Computed values

Task: estimate the DFT (PBEsol) result for SiO2(101)-supported Ru_4 (α-cristobalite phase, 2.4 –OSiMe3 and 2.4 –OH per nm² of surface) (lowest form found, unreacted with the surface) (remark: the same calculation in r2SCAN+rVV10 missed its lab check; may include a change of the surface itself; an atom lies within the surface; the flat form isn't level).
Answer: excess energy per atom relative to the bulk metal 3.71 eV and Eb = (E_slab + n E_atom − E_cluster/slab)/n 4.05 eV